Simulation summary

1. 4H-SiC, S-N pair (S_{C}–N_{i}), C_h site, net magnetic moment 0 μB at q = +1 and 1 μB at q = 0, not the lowest-energy form but a metastable one at q = 0: DD-r2SCAN (remark: one charge is never the lowest (negative U); from an extrapolated curve; such barriers missed their lab check, and real ones can be far lower) classical electron trapping barrier from configuration-coordinate potential energy curves, defect charge +1 before capture 0.00 eV, Marcus electron-capture barrier, q = +1 0.01 eV
2. Si–N bond-breaking reaction of Si(NHSiH3)(NH2)2-NHSiH3 (a cluster representing silicon nitride) with HF and HCl in water, 3 additional explicit water molecules, 1 M preassociated etchant, associative pathway: ωB97M-V/C-PCM//B3LYP-D4 (remark: this method missed its lab check) free energy of adduct intermediate IM3 with respect to the isolated reactants at 25 °C -129.6 kJ mol⁻¹, G(TS4) − G(separated reactants) for Si-N cleavage at 25 °C -123.4 kJ mol⁻¹, Gibbs free energy of the product complex relative to the separated reactants at 25 °C -136.5 kJ mol⁻¹
3. an O vacancy near the interface of amorphous SiO2 on monolayer MoS2, 7.5 Å into the amorphous SiO2 from interface 1, at a site bonded to 2 Si, Fermi level at the VBM of monolayer MoS2, against O2 molecules: HISS (remark: one site in one model; includes a wider rearrangement of the stack; not converged with the cell's size; not checked against measurements) formation energy (q = +2) 5.98 eV
4. amorphous indium gallium zinc oxide with an atomic ratio of In:Ga:Zn = 1:1:4, Zn atom (bonded to 3 O and 1 H; to 4 O without the defect; 1.81 Å from the defect) (the higher in coupling of 2 such) at an O vacancy holding one H (charge +1; as H on metal; the missing O was bonded to 1 In and 3 Zn; nearest metals Zn at 1.8 Å, Zn at 1.8 Å, Zn at 2.0 Å, In at 2.4 Å and Ga at 3.6 Å): r2SCAN (remark: such values missed their lab check; a learned potential made the glass) ⁶⁷Zn NQCC (C_Q) -31.4 MHz, η (EFG) 0.60